First-principles data

WSnTe4 [P1, triclinic]
functional: r2SCAN+rVV10
N(E) within ~0.4 eV of EF: 0.506 states/eV per atom
Hill-averaged shear modulus GH: 14.13 GPa
Young's modulus (Voigt–Reuss–Hill average): 37.30 GPa
Poisson's ratio νH in the Hill approximation: 0.320

LuCuIn [P-62m], (10-10) surface, 12.6 Å film
functional: BEEF-vdW
work function: 3.7 eV

Pt6CuNi3Al6 [I4mm, tetragonal]
functional: PET-OMat-S (machine-learned potential)
formation energy: -0.5 eV per atom

ScZrGe [P4/nmm], (001) surface, 15.0 Å film
functional: HSE06
N(E) within ~0.2 eV of EF: 0.391 states/eV per atom

ZrAuCu [P-6m2, hexagonal]
functional: r2SCAN
volume: 17 Å³ per atom

PtAuAl2 [P21/c]
functional: PBEsol
remark: doubtful: it relaxed to a cell whose proportions differ from the given one's by over 8%
formation energy: -0.7 eV per atom

(11-20) MgAgCl3 surface [R-3, rhombohedral], film thickness 13.0 Å
functional: HISS
IP: 8.5 eV

Zr2Pd4ZnAl [P-3m1, trigonal]
functional: LDA
N(E) within ~0.2 eV of EF: 0.642 states/eV per atom